Formula, Case, Functional, Remark, Reaction energy with each species adsorbed separately [eV]
SiOC(CH3)(CHC(CH3)(O))_ad → acac_ad + Si_ad on ruthenium (0001), acac: acetylacetonate, r2SCAN+rVV10//rev-vdW-DF2, not checked against measurements, -0.15